DFT results

Compound	Space group	System	Theory	Mean surface energy [J/m²]	Mean tensile surface stress averaged over directions [N/m]
Cu₂Se₂SnTe₂Zn	C2	(0 0 1) slab, top layer Cu, then Se and, on the other side, top layer Te, then Zn	r²SCAN+rVV10	0.69	0.8
Ba6Ga5O	R-3c	(0001) surface, ending in O over Ga and, on the other side, ending in Ga over 3 Ba	r2SCAN	0.54	-0.1